Computed values

We ran DFT (r2SCAN) on the Tb2CdS4 (211) surface (Pnma) and found that its surface formation energy is 0.7 J m⁻². When Ca10Ti9H4O26 (Pm) is calculated with r2SCAN+U, the modulus of elasticity in shear is 76 GPa and the E is 192 GPa. When CaGa4(OH)2S4 (P-3m1) is calculated with HSE06+D3, the net magnetization is 0.0 Bohr magnetons per atom. When magnesium sulfite (R-3) is calculated with hybrid DFT (HSE06), the calculated smallest direct band-gap energy Eg,dir is 6.47 eV.